Calculated properties

When gaseous ReCl4 (name: rhenium tetrachloride) is calculated with ωB97X-D3(BJ), the center–ligand internuclear distance R(Re–Cl) is 2.231 angstrom, the smallest Cl–Re–Cl bond angle is 93 degrees and the largest angle subtended at Re by two Cl atoms is 118 degrees.